At the r²SCAN+SOC level, ZnPt5 (space group C2/m) shows a density of states within about 0.2 eV of the Fermi level of 0.944 states/eV per atom.
At the SevenNet-l3i5 (machine-learned potential) level, cubic perovskite yttrium monoaluminate shows a lowest optical phonon at the zone centre (negative if imaginary) of -87.77 cm⁻¹.